First-principles data

[r2SCAN] Zn4B6O13 in I-43m, (110) surface: surface energy γ = 1.28 J/m2
[r2SCAN] (01-15) ScMg8N2 surface in P-3m1: surface energy γ = 0.83 J/m2
[r2SCAN] OsIrGeP3 in Pm, (110) surface: surface energy γ = 1.45 J/m2
[r2SCAN] ScBeSi in P63/mmc, (11-24) surface: surface energy γ = 1.81 J/m2
[r2SCAN] Be2ZrGeN4 in I-42m, (001) surface (remark: may be polar): surface energy γ = 4.22 J/m2
[r2SCAN] (111) Ag5Ta3F20 surface in Cmm2 (remark: perhaps lowered by a distortion): surface energy γ = 0.14 J/m2
[r2SCAN] (12-32) Nb12SnGe3 surface in R-3c: surface energy γ = 2.10 J/m2
[r2SCAN] Ca3HfSi2O9 in P21/c, (11-1) surface (remark: perhaps lowered by a distortion): surface energy γ = 1.20 J/m2
[r2SCAN] MnFeRu2Ga2 in P-3m1, (10-10) surface: surface energy γ = 2.09 J/m2
[r2SCAN+rVV10] (10-1) RbInSb4 surface in C2: surface energy γ = 0.44 J/m2
[PBEsol] (102) Ru2Be3Ge surface in P4/mmm: surface energy γ = 1.92 J/m2
[r2SCAN] (010) YMg2SbO6 surface in C2/m: surface energy γ = 0.89 J/m2
[r2SCAN+rVV10] (100) TlGaAlI3 surface in P2_1/m (remark: perhaps lowered by a distortion): surface energy γ = 0.28 J/m2
[PBEsol] (010) Rb4La2BiSbF16 surface in P1, alternative termination: surface energy γ = 0.30 J/m2
[r2SCAN] (13-1) Ag3In8Ga surface in C2: surface energy γ = 0.58 J/m2
[r2SCAN] (32-1) NaLi2ErO3 surface in P2_1/c: surface energy γ = 0.93 J/m2
[r2SCAN] (221) W3Al surface in Fm-3m (remark: perhaps lowered by a distortion): surface energy γ = 2.82 J/m2
[r2SCAN] (210) Ir2Si surface in Fm-3m: surface energy γ = 2.31 J/m2
[r2SCAN+rVV10] (010) RuAsSe surface in P-1: surface energy γ = 1.49 J/m2
[r2SCAN+rVV10] HgCd3S4 in P-43m, (110) surface: surface energy γ = 0.53 J/m2
[r2SCAN] (100) InPb2Bi surface in I4/mmm: surface energy γ = 0.30 J/m2
[r2SCAN] Mg6SnO3 in P-3m1, (01-13) surface: surface energy γ = 0.62 J/m2
[r2SCAN] CoNiBe2 in P4/mmm, (110) surface, no spin: surface energy γ = 2.93 J/m2
[r2SCAN] (211) MgGaF3 surface in Pm-3m (remark: perhaps lowered by a distortion): surface energy γ = 0.37 J/m2